First-principles data

Compound  Symmetry  Case  Functional  Volume [Å³ per atom]
AgGeSeS2  C2/m  -  r2SCAN+D3(BJ)  23.0
ordered In0.5GaAl0.5NAs  Pm  at p = 2 GPa  HSE06  17.0